- tetragonal Sr₂Au₄AlSn₃ [#115], Eu incorporated on the Sr sublattice, 1 in 6: mBEEF (remark: doubtful: it includes the strain energy of another functional's geometry) substitution energy E_sub -0.03 eV
- Pt5Al3 [Pbam], As substituting for Al (next to 2 Al and 10 Pt), 1 in 12: DFT (r2SCAN) density of electronic states g(E) within roughly 0.4 eV on either side of the Fermi level 0.313 states/eV per atom
- orthorhombic UWC₂ [#62], (0 0 1)-oriented surface, 11.0 Å film: LDA+SOC electron work function 5.06 eV
- purple plague (AuAl₂) [#225], Ga incorporated on the Au sublattice, 7.69% Ga: DFT (r2SCAN) density of electronic states g(E) within roughly 0.4 eV on either side of the Fermi level 0.258 states/eV per atom
- FeSi [Pm-3m], (110) surface, 17.4 Å film: DFT (r2SCAN) density of electronic states g(E) within roughly 0.2 eV on either side of the Fermi level 0.238 states/eV per atom
- WMo3C2 [P2], neutral Mo interstitial, 24-atom cell: DFT (r2SCAN) max. displacement of host atoms 0.718 Å
- Ni₄ZnO₅, (001) film, about 7 Å thick ({110} on the underlying cubic axes), with Fe for the outermost Ni: DFT (r2SCAN) density of electronic states g(E) within roughly 0.2 eV on either side of the Fermi level 0.165 states/eV per atom, spin polarization P close to the Fermi level -87.61 %, largest atomic spin magnetic moment 3.547 Bohr magnetons
- trigonal Mg₂VI₆ [#162], neutral I vacancy, 27-atom cell: r2SCAN+D3(BJ) computed largest eigenvalue gap in the neighborhood of the Fermi level 0.933 eV, computed occupied-unoccupied gap 0.933 eV
- tetragonal Hf₂CoGe₂ [#127], (1 0 0)-oriented surface, 6.2 Å film: HSEsol electron work function 4.08 eV
- trigonal ordered TaW₄.₅Mo₀.₅ [#164]: PET-MAD-S 1.6 (machine-learned potential) V/N 16.2 A^3/atom
- Sr2ZrAlO6 [Fm-3m], neutral Zr-on-Sr antisite, 30-atom cell: r2SCAN+D3(BJ) density of electronic states g(E) within roughly 0.4 eV on either side of the Fermi level 0.384 states/eV per atom
- Au7AgIn2Sb2 [I4/mmm], Bi substituting for Sb, 1 in 4: DFT (r2SCAN) substitution energy E_sub 0.12 eV